1. Ta2AsP [P-6m2], (11-20) surface, 10.1 Å film: GGA-PBE work function 4.26 eV
2. Mo1 Ni4 [I4/m, No. 87], (001) surface, thickness t = 7.0 Å: GGA-PBE work function 4.72 eV
3. 3C-Ag, (001) surface, thickness t = 4.1 Å: GGA-PBEsol work function 4.72 eV [observed: work function 4.64 eV (fcc, single crystal, (001) face)]
4. ordered TiGe0.5Si1.5 [C2, No. 5], (100) surface, thickness t = 4.2 Å: DFT-LDA work function 4.47 eV
5. B1 W2 [I4/mcm, No. 140], (101) surface, thickness t = 9.1 Å: GGA-PBEsol work function 4.46 eV
6. MnP-type CrP [Pnma, No. 62], (100) surface, thickness t = 8.0 Å: GGA-PBEsol (remark: doubtful) work function 4.99 eV
7. ZrSi2-type HfGe2, (001) surface, thickness t = 9.4 Å: vdW-DF work function 4.08 eV
8. N1 W1 [P6_3mc, No. 186], (10-10) surface, thickness t = 5.0 Å: GGA-PBEsol work function 5.01 eV [observed: N1 W1 (phase not stated): work function 5 eV (capacitor top electrode material)]